{"compound": "La3Se2S", "space_group": "Immm", "method": "r²SCAN+rVV10", "E_f [eV per atom]": -2.33}
{"compound": "Gd(BF4)3", "space_group": "P63/m", "method": "DFT (r2SCAN)", "E_f [eV per atom]": -3.40}
{"compound": "NaFe2Mo2O8(OH)·H2O", "space_group": "Cm", "method": "r²SCAN+U", "E_f [eV per atom]": -1.72}
{"compound": "LaLiNa2I6", "space_group": "R3", "method": "r²SCAN+rVV10", "E_f [eV per atom]": -1.52}
{"compound": "TiCuKTeSeS", "space_group": "P2_1/m", "method": "DFT (r2SCAN)", "E_f [eV per atom]": -1.09}
{"compound": "Sr2GeSbTe5", "space_group": "Cmc2_1", "method": "r²SCAN+rVV10", "E_f [eV per atom]": -0.91}
{"compound": "Zn4Pd15V", "space_group": "P4/mmm", "method": "DFT (r2SCAN)", "E_f [eV per atom]": -0.32}
{"compound": "C14H18O3", "space_group": "P2_1", "method": "r²SCAN+rVV10", "E_f [eV per atom]": -0.22}
{"compound": "SnTi3", "space_group": "Pm-3n", "method": "DFT (r2SCAN)", "E_f [eV per atom]": -0.34}
{"compound": "MgSn(AsO4)2", "space_group": "C2/m", "method": "DFT (r2SCAN)", "E_f [eV per atom]": -1.76}
{"compound": "AuCs6H3F2", "space_group": "C2/m", "method": "r²SCAN+rVV10", "E_f [eV per atom]": -1.12}
{"compound": "lutetium oxide hydroxide", "space_group": "P2_1/m", "method": "DFT (r2SCAN)", "E_f [eV per atom]": -2.84}
{"compound": "GaPd8Sb2", "space_group": "Immm", "method": "DFT (r2SCAN)", "E_f [eV per atom]": -0.45}
{"compound": "PtCo3", "space_group": "Pmm2", "method": "DFT (r2SCAN)", "E_f [eV per atom]": -0.05}
{"compound": "WURbO6", "space_group": "Imma", "method": "r²SCAN+U", "E_f [eV per atom]": -2.74}
{"compound": "Pd4RhMo", "space_group": "P2/m", "method": "DFT (r2SCAN)", "E_f [eV per atom]": -0.05}
{"compound": "IrMnLaGe2", "space_group": "I-4m2", "method": "DFT (r2SCAN)", "E_f [eV per atom]": -0.78}
{"compound": "EuMg2Si2", "space_group": "I4/mmm", "method": "DFT (r2SCAN)", "E_f [eV per atom]": -0.42}
{"compound": "CaTlRbBr4", "space_group": "I4mm", "method": "r²SCAN+rVV10", "E_f [eV per atom]": -1.79}
{"compound": "Sr2AgGe2Si", "space_group": "Fmmm", "method": "DFT (r2SCAN)", "E_f [eV per atom]": -0.57}
{"compound": "Hg3Rb4F10", "space_group": "I4/mmm", "method": "DFT (r2SCAN)", "E_f [eV per atom]": -2.25}
{"compound": "CdAg3F7", "space_group": "Cm", "method": "DFT (r2SCAN)", "E_f [eV per atom]": -1.57}
{"compound": "Ag6SrSi2", "space_group": "P4/mmm", "method": "DFT (r2SCAN)", "E_f [eV per atom]": -0.15}
{"compound": "InSr2Ba", "space_group": "P4mm", "method": "DFT (r2SCAN)", "E_f [eV per atom]": -0.30}
{"compound": "Ir5Nb4Zr", "space_group": "P4/mmm", "method": "DFT (r2SCAN)", "E_f [eV per atom]": -0.61}
{"compound": "YbAgRb2Cl6", "space_group": "Fm-3m", "method": "r²SCAN+rVV10", "E_f [eV per atom]": -2.07}
{"compound": "Sn8Au6Ba", "space_group": "R-3", "method": "DFT (r2SCAN)", "E_f [eV per atom]": -0.16}
{"compound": "SrAlO(BO3)", "space_group": "Pccn", "method": "DFT (r2SCAN)", "E_f [eV per atom]": -3.13}
{"compound": "HfMgLa2", "space_group": "P4/mmm", "method": "DFT (r2SCAN)", "E_f [eV per atom]": 0.10}
{"compound": "MnZrO3", "space_group": "P63cm", "method": "r²SCAN+U", "E_f [eV per atom]": -3.08}
{"compound": "Co9Cr2Ti", "space_group": "R3m", "method": "DFT (r2SCAN)", "E_f [eV per atom]": 0.06}
{"compound": "AlZn3Zr4", "space_group": "P4/mmm", "method": "DFT (r2SCAN)", "E_f [eV per atom]": -0.34}